{"formula": "low-density amorphous structure of InGaZnO4 at 4.75 grams per cubic centimetre", "case": "Ga atom (with a share of the trapped electrons; neighbours O at 1.89, 1.90 and 2.03 Å; nearest metal In at 2.71 Å; 2.91 Å from the defect) at an O vacancy holding one H (charge -1; as H on metal; the missing O was bonded to 2 Ga and 1 Zn; nearest metals Zn at 1.7 Å, Ga at 1.7 Å, Ga at 2.9 Å, Ga at 3.5 Å and In at 3.8 Å)", "xc": "DFT (r2SCAN)", "remark": "a learned potential made the glass; metals trap two of the electrons, and in HSE06 such forms are almost never as stable as charge +1", "defect-induced increase in the s-electron population of the atom's sphere": 0.12}
{"formula": "α-cristobalite SiO2(101) surface with 4.9 single silanol groups per nm²", "case": "C atom (in C8H12HfNO2; bonded to H and 2 O) of the adsorbed product of the step O-Hf(C5H5)(NMe2)2* + HCOOH → O-Hf(C5H5)(NMe2)(O2CH)* + HNMe2 (earlier: HfCp(NMe2)3 binds at O-H and loses NMe2 as HNMe2), surface coverage 0.61 nm⁻²", "xc": "r2SCAN ΔSCF on r2SCAN+rVV10 geometries", "remark": "its lab check passed, but had no case like this; the product may have lower forms; less sure, as electrons probably drifted into a level that the hole pulls down", "C 1s XPS peak position on a binding-energy scale zeroed at the adsorbate-free surface's vacuum level and calibrated with one measured line [eV]": 294.32}
{"formula": "monoclinic HfO2", "sg": "P21/c", "case": "substitutional P on the O site, O site surrounded by 3 Hf atoms averaging 2.08 Å away, m_tot(q = +5) = 0 μB, m_tot(q = +4) = 1 μB, q = +4 not in its ground-state configuration", "xc": "hybrid DFT (HSE06)", "remark": "it has rearranged away from the named sites; one charge is never the lowest (negative U)", "total mass-weighted distortion ΔQ (+5/+4) [amu^½ Å]": 4.68, "largest shift in atomic position between the relaxed +5 and +4 charge states [Å]": 0.41}
{"formula": "H-covered Si(001)-2×1 with unrebonded SB steps", "case": "reaction BH3(g) + H* → BH2* + H2(g) (exchange with a surface group; the two bonds swap partners) at a surface Si atom at a step's edge, 4.73 nm² cell", "xc": "ωB97M-V//r2SCAN+rVV10", "remark": "not checked against measurements; a higher saddle may lie on the way; the saddle covers only a later part of the step", "activation barrier relative to the adsorbed state [eV]": 0.86, "transition-state energy relative to the separated reactants [eV]": 0.17, "Ea,rev (from adsorbed products) [eV]": 0.12}
{"formula": "nitrogen atom adsorbed on the (10-10) surface of ruthenium", "case": "N areal density 1.4 nm⁻², minimum-energy site", "xc": "r2SCAN+rVV10 on rescaled rev-vdW-DF2 geometries", "remark": "the same calculation in rev-vdW-DF2 missed its lab check on pure metals", "N chemisorption energy (gas ref. NH3 − 3/2 H2, exothermic negative) [eV]": 0.19}
{"formula": "amorphous Si3N4 (NH2: 4.3 nm⁻², NH: 4.3 nm⁻²)", "case": "Mo atom (bonded to 4 N, and to N of the surface) of intact adsorbed Mo(NMe2)4, surface coverage 0.86 nm⁻²", "xc": "r2SCAN+rVV10", "remark": "one small patch, and a learned potential made the glass; the surface is metastable, as it has a lower form; partly dissociated, with a bond stretched by over 18%; a bond of the surface opens", "minimum bond distance r_min(Mo–N) [Å]": 1.92, "longest Mo-N bond distance [Å]": 2.30, "molybdenum–nitrogen bond distance to the surface [Å]": 2.33, "z coordinate relative to the highest non-hydrogen atom of the slab without adsorbate [Å]": 1.5}
{"formula": "L12 Al3Sc", "case": "substitutional Hf on the Sc site", "xc": "DFT (PBEsol)", "remark": "not checked against measurements", "ΔEf at a hydrostatic volume change ΔV/V0 = -1.5% [meV]": -13, "ΔEf at a hydrostatic volume change ΔV/V0 = +1.5% [meV]": 14, "strain-induced change in formation energy, (001) biaxial strain of -2% [meV]": -29, "strain-induced change in formation energy, (001) biaxial strain of +2% [meV]": 26, "ΔEf at -1% strain under uniaxial stress along [100] [meV]": -6, "ΔEf at +1% strain under uniaxial stress along [100] [meV]": 5}
{"formula": "Mo (110), bare", "case": "reaction MoO2Cl2 → MoO2Cl* + Cl* at a full inhibitor layer of ethanol (bound by EtOH → C2H5O* + ½ H2; 5.9 per nm²), 1.54 nm² periodic slab, gas held at 10 Pa", "xc": "transition-state theory on optB88-vdW//r2SCAN+rVV10", "remark": "not checked against measurements; from a constrained structure, not a true saddle; the adsorbed precursor is ionized, so this holds only at about one per cell; the inhibitors move aside, over an unknown barrier; the top may be a constrained point on the way into the layer; with estimated vibrations", "Arrhenius activation energy at 400 °C, relative to the adsorbed state [eV]": 0.40, "decadic logarithm of the rate coefficient in s⁻¹ for reaction out of the adsorbed state at 400 °C": 8.9}